Simulation summary

| Compound | Symmetry | Case | Functional | Remark | Result |
|---|---|---|---|---|---|
| Pt2Ni2SiGe3 | Pm | - | DFT (PBEsol) | - | mean bond length between the Pt site and its 10 nearest neighbours 2.674 Å |
| VW | I41/amd | - | DFT (r2SCAN) | doubtful: it includes the strain energy of another functional's geometry | energy relative to the ordered Cmmm structure 4.580 meV atom⁻¹ |
| LiC | Immm | +1% (001) biaxial strain | PBEsol+D3 | - | calculated electronic band gap 3.31 eV |
| Ga3Al2NP4 | R3m | - | PBE0 | - | calculated lowest direct bandgap 1.065 eV |
| Sn2AsBr | Pmn21 | +2% biaxial (010) strain at constant perpendicular cell length | DFT (LDA) | - | directionally averaged hole effective mass (harmonic mean) 0.380 m_e |
| Cd3Zn2O5 | R-3m | +1% [0001] uniaxial strain | DFT (PBE) | - | strain energy 0.609 meV atom⁻¹; uniaxial stress (tension positive) 1.608 GPa |
| BaEu4Cl10 | I4/mmm | - | PBE+U | - | lattice parameter a 5.013 Å; unit cell dimension c 35.58 Å |
| Sn2GeSiN4 | Pmc21 | - | PET-OMAD-S (machine-learned potential) | - | lowest ω_opt(Γ) (< 0 if imaginary) 57.53 cm⁻¹ |